DFT results

Q: What does PBEsol + Landauer transport give for interstitial F at the asymmetric 52.2° grain boundary (3 -4 0)/(2 -11 10) (Σ75) in bcc Mo (site ranked 117 of 129 from the most stable by a learned potential, 0.67 solute atoms per nm²) (remark: the same calculation in r2SCAN missed its lab check on pure metals' clean boundaries)?
A: The solute-induced increase in specific grain boundary resistance is 0.047 fΩ m², the AR is 0.953 fΩ m², the electron reflection coefficient R (mean), (3 $\bar{4}$ 0) side incidence is 54.0 %, the electron reflection coefficient R (mean), (2 $\bar{1}$1 10) side incidence is 53.3 % and the Landauer conductance per unit cross-sectional area is 0.5633 ×10¹⁵ S/m².

Task: estimate the B3LYP-D4/C-PCM with no outer waters result for the monoanion [Sn(HPO$_4$)(OH)$_3$(H$_2$O)$_2$]⁻ in water solution (octahedral, singlet, ligand bound by 1 phosphoryl O, protonated at phosphoryl O; ligand, in any protonation state: phosphate).
Answer: Sn–phosphoryl O bond length 2.081 Å, minimum tin–oxygen bond length to an OH ligand 2.018 Å, maximum Sn–O bond length to a hydroxide ligand 2.023 Å, r$_{min}$(Sn–O$_{water}$) 2.253 Å and greatest tin–oxygen bond length to an aqua ligand 2.261 Å

Q: What does r²SCAN on r²SCAN+rVV10 geometries give for an N atom (in NH2; bonded to 2 H, and to Ga of the surface) of the adsorbed product of the step NH3 → NH2* + H* (NH3 dissociates at a bond to H) on clean GaAs(110) (θ = 0.74 nm⁻²) (remark: the product may have lower forms)?
A: The ground-state Bader charge of N is -1.35 e, the Bader atomic charge q(N) in the core-hole final state, hole charge counted is -1.26 e and the Bader electrons gained by the adsorbate upon core-hole creation (overestimates the charge transfer) is 0.38.

Task: estimate the rev-vdW-DF2 result for Ru(Me-amd)2(CO)2 adsorbed on Ru(10-15) precovered with 23.6 B per nm² (1.69 nm² cell, Me-amd: N,N'-dimethylacetamidinate) (remark: the search may have missed a lower arrangement of the layer).
Answer: net Bader charge of the adsorbate -1.37 e, adsorbate-induced work function change -0.90 eV and highest-frequency harmonic mode of the adsorbate 3052 cm-1

Q: What does r²SCAN+rVV10 on r²SCAN geometries give for brittle cleavage along a (001) sheet of W solutes occupying Mo lattice sites in molybdenum disilicide (MoSi$_2$) (I4/mmm, No. 139) (C11b-type structure, W coverage 2.44 nm⁻² (1 per 4 in-plane primitive cells), neutral supercell, cut across a 1.33 Å interplanar gap, both faces Si-terminated) (remark: not checked against measurements)?
A: The change in work of separation per W solute atom vs. the undoped crystal, without surface relaxation is 0.13 eV, the peak cohesive stress in unrelaxed cleavage, approximated by the stress at r2SCAN's peak-stress opening is 36.6 GPa and the peak traction change Δσ$_{max}$/σ$_{max}$,0 relative to the pure crystal (estimated at the r²SCAN peak opening) is 0.9 %.

Q: What does RPBE on rescaled r²SCAN geometries give for an unsupported 3.02-nm-thick nanosheet with (0001) faces, made of molybdenum phosphide (MoP) (P$\bar{6}$m2, No. 187) (conduction along [1$\bar{1}$00] at 300 K, ordered array of 5.5 hydrogen adatoms per nm² on the upper face of 19 atomic layers ending in molybdenum on both sides) (remark: not checked against measurements)?
A: The conductance per unit width in the ballistic limit (Fermi energy shifted by -0.2 eV) is 22.1 G₀/nm, the conductance per unit width in the ballistic limit (Fermi energy shifted by -0.1 eV) is 22.1 G₀/nm, the conductance per unit width in the ballistic limit (Fermi energy shifted by +0.1 eV) is 21.4 G₀/nm and the conductance per unit width in the ballistic limit (Fermi energy shifted by +0.2 eV) is 20.7 G₀/nm.

Task: estimate the HSE06 result for Hg on the Si site in β-silicon nitride (charge +1, spin 3/2, about C1 symmetry, nucleus: N with 2 Si at 1.71 to 1.73 Å and 1 Hg at 2.06 Å, 3.45 Å from the atom with the most spin) (remark: the ground state is unsure).
Answer: ¹⁴N A-tensor eigenvalue of smallest magnitude -0.81 MHz, principal component of A(¹⁴N) with the second-largest magnitude -3.38 MHz, principal ¹⁴N hyperfine coupling constant of largest magnitude 27.8 MHz and core-polarization contribution to the ¹⁴N isotropic hyperfine coupling constant -11.1 MHz

Task: estimate the r²SCAN+rVV10 result for the reaction Al-O + H2S → Al-SH + H-O of one molecule with one Al-O bond in amorphous LaAlO3 (at one 1.73 Å bond picked for a low transition state, with the attacked Al bonded to 4 O, and the leaving O to 2 Al and 1 La at angles of 114° and 138° to the bond) (remark: a learned potential made the glass; other bonds change too; includes a lasting rearrangement of the glass).
Answer: zero-point vibrational energy correction for the pre-reactive complex with respect to the separated molecule and glass 0.10 eV